{"compound": "orthorhombic SiSSe", "space_group": "Ima2", "method": "HSE06+D3", "remark": "without LO-TO splitting", "highest-frequency Γ mode without LO–TO splitting [cm-1]": 603}
{"compound": "tetragonal InAl2", "space_group": "I4/mmm", "method": "AM05", "V/N [Å³ per atom]": 19.2}
{"compound": "monoclinic Hf2ZrTe3S2Se", "space_group": "Cm", "method": "r2SCAN+D3(BJ)-ATM", "formation energy [eV atom⁻¹]": -1.38}
{"compound": "monoclinic HgZn4SeTe4", "space_group": "Cm", "system": "+1.5% biaxial strain in the (001) plane", "method": "DFT (PBEsol)", "energy difference ΔE with respect to the unstrained lattice [meV per atom]": 2.530, "mean in-plane stress (negative in compression) [GPa]": 0.956}
{"compound": "orthorhombic Zr2Nb2SnGe", "space_group": "Cmcm", "method": "PET-OMat-S (machine-learned potential)", "B0 [GPa]": 131}
{"compound": "monoclinic LaYLuF3Br6", "space_group": "Cm", "method": "rVV10", "remark": "doubtful", "directionally averaged hole effective mass (harmonic mean) [m_0]": 1.539}
{"compound": "tetragonal CdZn2SSe2", "space_group": "I-4m2", "method": "PET-OMAD-S (machine-learned potential)", "elastic stiffness coefficient c44 [GPa]": 32.21, "Poisson's ratio from the Hill-averaged bulk and shear moduli": 0.328, "longitudinal wave speed cL in a polycrystal [km/s]": 4.261, "polycrystalline transverse sound velocity [km/s]": 2.154, "θD^el [K]": 252.8}
{"compound": "tetragonal BaSrW2O8", "space_group": "I-4", "method": "DFT (PBEsol)", "directionally averaged hole effective mass (harmonic mean) [m_0]": 2.561, "isotropic shear modulus μ (Hill approximation) [GPa]": 28.32, "E_VRH [GPa]": 74.40, "highest Gamma-point phonon wavenumber of the calculated cell [cm-1]": 916.9, "alloy formation enthalpy from the I41/a parent compounds BaWO4 and SrWO4 [meV per atom]": 8.141, "Poisson's ratio from the Hill-averaged bulk and shear moduli": 0.313}
{"compound": "orthorhombic Hf3TiC2N2", "space_group": "Pmm2", "method": "optB88-vdW", "V/N [Å³ per atom]": 11.7}
{"compound": "rhombohedral MgCrF6", "space_group": "R-3", "method": "HSE06 hybrid DFT", "remark": "without LO-TO splitting", "highest-frequency Γ mode without LO–TO splitting [cm-1]": 678}
{"compound": "CsK2RbAu2P2", "space_group": "Pm", "system": "+2% biaxial strain in the (001) plane, other dimensions held", "method": "r2SCAN meta-GGA", "remark": "without LO-TO splitting", "highest-frequency Γ mode without LO–TO splitting [cm-1]": 298}
{"compound": "trigonal GaAl2BP4", "space_group": "P3m1", "method": "r2SCAN meta-GGA", "wavenumber of the lowest-lying optical phonon at the Brillouin zone centre (negative if imaginary) [cm-1]": 79.27}
{"compound": "monoclinic In3Ga4SbAs6", "space_group": "Cm", "method": "SevenNet-l3i5 (machine-learned potential)", "V/N [Å³ per atom]": 27.1}
{"compound": "Ca2Sc6O", "space_group": "Fm-3m", "method": "HSE06 hybrid DFT", "calculated energy band gap [eV]": 0.00}
{"compound": "InGa4AsP4", "space_group": "R3m", "method": "DFT (PBEsol)", "polycrystalline transverse sound velocity [km/s]": 3.150, "θD^el [K]": 373.8}
{"compound": "tetragonal Au3AsTe4", "space_group": "I-42m", "method": "HSE06 hybrid DFT", "formation energy [eV atom⁻¹]": 0.01}